Q: What does r2SCAN+rVV10 give for a free-standing (001) film of 6 cation layers cut from monoclinic (P21/c) ZrO2 (2×1 cell, bare, doped with 1 Sn for Zr per 54 Å² cell, dopants in the middle layers) (remark: not checked against measurements)?
A: The solution energy (taking up rutile SnO2 and giving off monoclinic ZrO2) is 0.350 eV per Sn and the magnitude of the dopant-induced change in the vacuum potential step across the slab is 0.20 eV.